Calculated properties

According to DFT (PBEsol), Hf4Zr4Ir4Co3Ni (space group P-43m, no. 215) (remark: not the ground state) has a formation energy of -0.61 eV per atom. According to MACE-MPA-0 (machine-learned potential), Co4Rh2Ni5 (space group P1) has a formation energy of 0.02 eV per atom. According to r2SCAN meta-GGA, VCr5Pd2 (space group P-4m2) has a formation energy of 0.36 eV per atom. At the DFT (PBEsol) level, Cu12Ga3Ge (space group Fmm2, no. 42) shows a formation energy of -0.11 eV per atom. According to PET-OMat-S (machine-learned potential), ZrCuGe (space group Pnma, no. 62) has a formation energy of -0.58 eV per atom. According to r2SCAN meta-GGA, Al2InGa5As7Sb (space group Pm, no. 6) has a formation energy of -0.41 eV per atom. According to MACE-MPA-0 (machine-learned potential), TaPbSeS (space group C2/m) has a formation energy of -0.77 eV per atom. At the SevenNet-l3i5 (machine-learned potential) level, Cr12Ir3Rh (space group Fm-3) shows a formation energy of -0.10 eV per atom. According to HSE06 hybrid DFT, BiF2Cl (space group Cmcm) has a formation energy of -1.94 eV per atom. According to TM, LaScAgGa (space group F-43m, no. 216) (remark: doubtful: it includes the strain energy of another functional's geometry) has a formation energy of -0.36 eV per atom. At the MACE-MPA-0 (machine-learned potential) level, Ta2NbIn2Se6 (space group R32, no. 155) shows a formation energy of -0.71 eV per atom. According to PET-OMat-S (machine-learned potential), Ca2CuNiSi4 (space group Imm2, no. 44) has a formation energy of -0.42 eV per atom. At the r2SCAN meta-GGA level, Ru3Co2Cu (space group Amm2, no. 38) (remark: doubtful: it includes the strain energy of another functional's geometry) shows a formation energy of 0.21 eV per atom. At the rMS-RPBEl level, LiCu2Si (space group Fm-3m, no. 225) (remark: doubtful: it includes the strain energy of another functional's geometry) shows a formation energy of -0.19 eV per atom. At the PET-OMat-S (machine-learned potential) level, CoNiAg14 (space group Cmmm) shows a formation energy of 0.13 eV per atom. At the DFT (PBEsol) level, RbNa2Au3BiSb (space group R3m) shows a formation energy of -0.34 eV per atom. According to DFT-LDA, ScRh4 (space group I4/m, no. 87) (remark: doubtful: it includes the strain energy of another functional's geometry) has a formation energy of -0.40 eV per atom. At the DFT-LDA level, HgAlGaTe2Se2 (space group P1, no. 1) shows a formation energy of -0.44 eV per atom. At the r2SCAN meta-GGA level, ZrSn2Se6 (space group R-3, no. 148) (remark: doubtful: it includes the strain energy of another functional's geometry) shows a formation energy of -0.74 eV per atom. At the PET-OMat-S (machine-learned potential) level, MgCd2Y3PtCu2 (space group Amm2) shows a formation energy of -0.47 eV per atom. According to rev-vdW-DF2, LiNbOsSn (space group F-43m, no. 216) (remark: doubtful: it includes the strain energy of another functional's geometry) has a formation energy of -0.16 eV per atom. At the DFT (PBEsol) level, MgZnO2 (space group Pmmn) shows a formation energy of -2.11 eV per atom. At the r2SCAN meta-GGA level, ThRuSi3 (space group I4mm, no. 107) shows a formation energy of -0.75 eV per atom. According to PET-MAD-S 1.6+D3(BJ) (machine-learned potential), Ba2CdAsBi (space group Cmc21, no. 36) has a formation energy of -1.07 eV per atom.